Simulation summary

RPBE on rescaled r²SCAN geometries gives a pair of substitutional Ag and F atoms on the Cu sublattice of cubic Cu [Fm-3m, No. 225] (108-site supercell, 2.82 Å apart, on lattice sites 2.53 Å apart, sharing no host neighbours) (remark: the same calculation in r2SCAN missed its lab check on indium's pairs in Cu and Ag) a binding energy of the complex (positive if association is favoured) of 0.142 eV.